Computed values

1. magnesium silicon nitride (space group #156): r2SCAN (remark: doubtful: it includes the strain energy of another functional's geometry) formation energy -0.96 eV per atom